Computed values

YSc2AlN4 (space group C2/m), +1% biaxial strain parallel to (010) by MACE-MPA-0 (machine-learned potential) -> volume per atom 11.8 Å^3/atom